According to HSE06, a defect pair of an Y dopant on a Hf site and an O-site vacancy in o-hafnium oxide (Pca2_1) (charge 0, spin 1/2, on the O site with 3 Hf at a mean 2.10 Å, about C1 symmetry, nucleus: O with 3 Hf at 2.07 to 2.16 Å and 1 Y at 3.01 Å, 4.76 Å from the atom with the most spin) (remark: the electron may be partly the host's own) has an a_iso(¹⁷O) of -10.4 MHz, a ¹⁷O anisotropic HFCC A_aniso (A∥ = A_iso + 2A_aniso) of -3.32 MHz, a ∫(ρ↑ − ρ↓) dV over the atom's Voronoi cell of 0.041 electrons, a s-projected spin magnetization within the atom's PAW sphere of 0.001 electrons and a site-projected net spin of p character (PAW sphere) of 0.014 electrons.
At the PBE0-D3(BJ)/SMD//B3LYP-D4 level, the reaction of the F⁻ anion with SiF3–OSi(OH)3 (model compound for SiO2) that cleaves the Si–O linkage in water (no further explicit waters, etchant at 1 mol/L, associative path) (remark: this method missed its lab check; the change with temperature is unreliable; rough, as its top isn't a saddle; with so few waters the barrier may be far off) shows a log10 k (Eyring, per bond, k in s⁻¹, 80 °C, 1 M etchant) of -8.1.